DFT results

formula; symmetry; theory; result
monoclinic Pd2Au6Bi; C2/m; r²SCAN; "principal component of the electric field gradient at the palladium site -3.81 ×10²¹ V/m²; quadrupole asymmetry parameter for palladium 0.20; absolute value of eQV_zz/h at the palladium nucleus 60.8 MHz; highest Pd NQR frequency 18.1 MHz; principal component of the electric field gradient at the bismuth site 35.3 ×10²¹ V/m²; quadrupole asymmetry parameter for bismuth 0.31"
hexagonal BaNi3Cu2; P6/mmm; r²SCAN; "CIE 1976 lightness 79; a* value 1; CIE b* 4; CIELAB chroma 4"